Calculated properties

Crystal	System	Theory	Remark	E$_{th}$ (thermochemical, 0 K) [eV]
gas-phase ion-pair formation e⁻ + Sn(OtBu)4 → Sn(OtBu)3⁻ + OtBu⁺ (rearranged) + e⁻	-	PBE0-D3(BJ)//ωB97X-D3(BJ)	not checked against measurements	6.21
the gas-phase ion-pair formation e⁻ + InMe2(SMe) → InMe2⁺ + SMe⁻ + e⁻	-	PBE0-D3(BJ)//ωB97X-D3(BJ)	not checked against measurements	7.18
gas-phase DI channel e⁻ + GaBr$_2$ → 2e⁻ + GaBr⁺ + Br	-	B2GP-PLYP-D3(BJ)//ωB97X-D3(BJ)	not checked against measurements	11.10
the gas-phase dissociative ionization e⁻ + SiH2(NH2) → SiH2⁺ + NH2 + 2 e⁻	-	B2GP-PLYP-D3(BJ)//ωB97X-D3(BJ)	not checked against measurements	12.39
gas-phase dissociative ionization e⁻ + MgMe(OH) → MgMe + OH⁺ + 2 e⁻	-	B2GP-PLYP-D3(BJ)//ωB97X-D3(BJ)	not checked against measurements	17.65
the gas-phase dissociative ionization e⁻ + TiCp2Cl → TiCp2 + Cl⁺ + 2 e⁻	-	r²SCAN-D4//ωB97X-D3(BJ)	not checked against measurements	17.48
ionizing collision of an electron with a free BCl$_2$(PH$_3$) molecule producing BCl(PH$_3$) + Cl⁺ + 2e	-	PBE0-D3(BJ)//ωB97X-D3(BJ)	not checked against measurements; a ground state's spin is unsure; a ligand is only loosely held, with no true bond	17.67
the gas-phase dissociative ionization e⁻ + AuCl(N2) → Au(N2) + Cl⁺ + 2 e⁻	-	PBE0-D3(BJ)//ωB97X-D3(BJ)	not checked against measurements; a ligand is only loosely held, with no true bond	17.14
gas-phase DI channel e⁻ + MoO$_2$H → 2e⁻ + MoO$_2$⁺ + H	-	r²SCAN-D4//ωB97X-D3(BJ)	not checked against measurements	11.66
the gas-phase dissociative electron attachment e⁻ + As(OH)2 → As(OH) + OH⁻	-	B2GP-PLYP-D3(BJ)//ωB97X-D3(BJ)	not checked against measurements	1.76
gas-phase dissociative electron attachment e⁻ + Ga(acac) → Ga⁻ + acac	acac: acetylacetonato	PBE0-D3(BJ)//ωB97X-D3(BJ)	not checked against measurements; an atom's spin-orbit lowering may be too small	3.92
the gas-phase dissociative ionization e⁻ + CH3CO → CO + CH3⁺ + 2 e⁻	parent molecule: acetyl radical	PBE0-D3(BJ)//ωB97X-D3(BJ)	not checked against measurements	10.76
gas-phase dissociative electron attachment e⁻ + BMe2(NSi2H6) → BMe2 + NSi2H6⁻	-	B2GP-PLYP-D3(BJ)//ωB97X-D3(BJ)	not checked against measurements	2.82
gas-phase ion-pair formation e⁻ + Ni(MeCp)(allyl) → Ni(allyl)⁺ + MeCp⁻ + e⁻	-	r²SCAN-D4//ωB97X-D3(BJ)	not checked against measurements	9.26
capture of a free electron by vapor-phase GaH$_2$(PH$_3$) with dissociation to GaH$_2$⁻ + PH$_3$	-	ωB97M-V//ωB97X-D3(BJ)	not checked against measurements	-0.79
EI fragmentation Ta(OH)$_3$ + e⁻ → [OH]⁺ + Ta(OH)$_2$ + 2e⁻ (gas phase)	-	CCSD(T)//ωB97X-D3(BJ)	not checked against measurements; a ground state's spin is unsure	18.20
capture of a free electron by vapor-phase WCl$_2$(NH$_2$) with dissociation to WCl$_2$⁻ + NH$_2$	-	B2GP-PLYP-D3(BJ)//ωB97X-D3(BJ)	not checked against measurements; a ground state's spin is unsure	2.31
gas-phase DI channel e⁻ + WFCl$_3$ → 2e⁻ + WFCl$_2$⁺ + Cl	-	r²SCAN-D4//ωB97X-D3(BJ)	not checked against measurements; a ground state's spin is unsure	12.09
Ni(O$_2$CH)⁺ + O$_2$CH⁻ channel in the electron-impact ion-pair dissociation of gas-phase Ni(O$_2$CH)$_2$	-	r²SCAN-D4//ωB97X-D3(BJ)	not checked against measurements; a ground state's spin is unsure	9.13
gas-phase Br⁺ formation via e⁻ + CaBr → Ca + Br⁺ + 2e⁻	-	ωB97M-V//ωB97X-D3(BJ)	not checked against measurements	15.07
gas-phase dissociative electron attachment e⁻ + Sn(NEtMe)4 → Sn(NEtMe)3 + NEtMe⁻	-	B2GP-PLYP-D3(BJ)//ωB97X-D3(BJ)	not checked against measurements	1.86
gas-phase dissociative ionization e⁻ + Mo(NtBu)2(NMe2) → Mo(NtBu)(NMe2) + NtBu⁺ (rearranged) + 2 e⁻	-	B2GP-PLYP-D3(BJ)//ωB97X-D3(BJ)	not checked against measurements	11.29
gas-phase ion-pair formation e⁻ + AlMe(hfac) → AlMe⁺ + hfac⁻ + e⁻	hfac: hexafluoroacetylacetonato	B2GP-PLYP-D3(BJ)//ωB97X-D3(BJ)	not checked against measurements	8.91
gas-phase dissociative electron attachment e⁻ + ReO2(OMe) → ReO2⁻ + OCH3	-	B2GP-PLYP-D3(BJ)//ωB97X-D3(BJ)	not checked against measurements	2.60
gas-phase ion-pair formation e⁻ + BuPO3H2 → nBu⁺ (rearranged) + PO(OH)2⁻ + e⁻	parent molecule: butylphosphonic acid	B2GP-PLYP-D3(BJ)//ωB97X-D3(BJ)	not checked against measurements	8.56
ion-pair production in the gas phase (e + RuO$_2$Br$_2$ → RuOBr$_2$⁺ + O⁻ + e)	-	ωB97M-V//ωB97X-D3(BJ)	not checked against measurements; unsure, as CCSD(T) disagrees	11.67
capture of a free electron by vapor-phase GaCl(NH$_3$) with dissociation to GaCl⁻ + NH$_3$	-	ωB97M-V//ωB97X-D3(BJ)	not checked against measurements	0.22
gas-phase dissociative electron attachment e⁻ + NEtMe → CH3NCHCH3 + H⁻	parent molecule: ethylmethylaminyl radical	r²SCAN-D4//ωB97X-D3(BJ)	not checked against measurements	0.75
e + Rh(CO)(NO) → CO + Rh(NO)+ + 2e (dissociative ionization, gas phase)	-	B2GP-PLYP-D3(BJ)//ωB97X-D3(BJ)	not checked against measurements	10.13
gas-phase ion-pair formation e⁻ + GeH2(OMe2) → GeH2⁻ + Me2O⁺ + e⁻	-	PBE0-D3(BJ)//ωB97X-D3(BJ)	not checked against measurements	9.12
the gas-phase dissociative ionization e⁻ + YCl3(NH3) → YCl2(NH3) + Cl⁺ + 2 e⁻	-	PBE0-D3(BJ)//ωB97X-D3(BJ)	not checked against measurements	18.57
gas-phase DI channel e⁻ + CF$_3$CH$_2$I → 2e⁻ + CH$_2$ICF$_2$⁺ + F	parent molecule: 1,1,1-trifluoro-2-iodoethane	r²SCAN-D4//ωB97X-D3(BJ)	-	12.79